Calculated properties

We ran HSE06 + transition-state theory with r²SCAN prefactors on interstitial hydrogen in amorphous indium gallium zinc oxide (In:Ga:Zn = 2:3:1) (mean across sites) (remark: a learned potential made the glass; not checked against measurements) and found that its log10 of the lowest-barrier hop's rate per second (charge +1, the proton moves to another O, at 100 °C) is 5.5, its log10 of the lowest-barrier hop's rate per second (charge +1, the proton moves to another O, at 250 °C) is 7.6 and its log10 of the lowest-barrier hop's rate per second (charge +1, the proton moves to another O, at 400 °C) is 8.7.